When the H interstitial in In₂TiO₅ (indium titanium oxide) (space group Pnma) is calculated with r2SCAN with HSE06 band edges, the (+/0) defect level above the top of the valence band is 3.68 eV and the donor ionization energy (+/0) is 0.01 eV.

We ran PBE0 on a nitrogen–silicon divacancy (V_{N}–V_{Si}) in sinoite (N₂OSi₂) (remark: v_N–v_Si(-1) can rearrange into a lower defect; v_N–v_Si(-2) can rearrange into a lower defect; v_N–v_Si can rearrange into a lower defect) and found that its (-/2-) defect level above the top of the valence band is 3.51 eV.

We ran HSE06 on V on Ti's site in rutile TiO2 (space group P42/mnm) and found that its (+/0) defect level above the top of the valence band is 1.53 eV, its donor ionization energy (+/0) is 1.88 eV, its acceptor ionization energy (0/-) is 2.14 eV, its (0/-) defect level below the bottom of the conduction band is 1.27 eV, its (-/2-) defect level above the top of the valence band is 3.27 eV and its (-/2-) defect level below the bottom of the conduction band is 0.14 eV.

We ran HSE06 on Ga on Zn's site next to a vacancy of O in InGaZnO4 (space group P2/m) (an ordered alloy) and found that its (3+/+) defect level above the top of the valence band is 2.19 eV and its (3+/+) defect level below the bottom of the conduction band is 0.80 eV.

When a Cl-on-O substitution in HfZr₃O₈ (hafnium zirconium oxide) (space group P1) (1a position with (x, y, z) = (0.34, 0.36, 0.4)) is calculated with r2SCAN with HSE06 band edges, the (+/0) defect level above the top of the valence band is 4.76 eV and the donor ionization energy (+/0) is 0.78 eV.

When a Hg-on-Cu antisite defect in wurtzstannite Cu₂GeHgS₄ is calculated with HSE06 (remark: further charges may be stable), the (+/0) defect level above the top of the valence band is 1.18 eV and the donor ionization energy (+/0) is 0.01 eV.

When Ca on Ga's site next to Hf on Ga's site in beta-Ga2O3 (space group C2/m) is calculated with HSE06, the (+/0) defect level above the top of the valence band is 0.49 eV and the donor ionization energy (+/0) is 3.70 eV.

When a N-on-O substitution in Cu₂MgO₄ (copper magnesium oxide) (space group I4₁/a) is calculated with r2SCAN with HSE06 band edges, the (+/0) defect level above the top of the valence band is 1.76 eV and the donor ionization energy (+/0) is 0.36 eV.

We ran r2SCAN with HSE06 band edges on a Mg-on-Al substitution in AlB₆O₁₈ScSr₆ (space group R3̄) (remark: further charges may be stable) and found that its acceptor ionization energy (0/-) is 1.40 eV and its (0/-) defect level below the bottom of the conduction band is 5.49 eV.

We ran r2SCAN with HSE06 band edges on a N vacancy in wurtzite-derived N₂SiZn (4a position with (x, y, z) = (0.11, 0.15, 0.41)) (remark: further charges may be stable) and found that its (3+/+) defect level above the top of the valence band is 0.90 eV, its (3+/+) defect level below the bottom of the conduction band is 3.95 eV, its (+/0) defect level above the top of the valence band is 3.62 eV, its donor ionization energy (+/0) is 1.24 eV, its acceptor ionization energy (0/-) is 3.96 eV and its (0/-) defect level below the bottom of the conduction band is 0.89 eV.

When Si on As's site in chalcopyrite BeSiAs2 (space group I-42d) is calculated with r2SCAN with HSE06 band edges, the acceptor ionization energy (0/-) is 0.23 eV and the (0/-) defect level below the bottom of the conduction band is 1.42 eV.

When an Al-on-Sn substitution in CdPSbSn (space group Cc) is calculated with HSE06, the acceptor ionization energy (0/-) is 0.02 eV and the (0/-) defect level below the bottom of the conduction band is 0.57 eV.